Calculated properties

crystal & symmetry & theory & saturation magnetic polarisation Js [T] \\
\hline
Li3MnO4 & Pmn21 & r²SCAN+U & 0.28 \\